First-principles data

AlIn2Sb3 (space group C2221, no. 20)
functional: DFT-r2SCAN
energy of formation: -0.25 eV per atom

La2AgCuSi2 (space group P-6m2)
functional: DFT-HSE06
elastic constant C33: 113.5 GPa
elastic constant C44: 50.29 GPa
Poisson's ratio (Hill average): 0.242
longitudinal speed of sound in a polycrystal: 4.909 km/s
transverse speed of sound in a polycrystal: 2.866 km/s
elastic Debye temperature: 334.5 K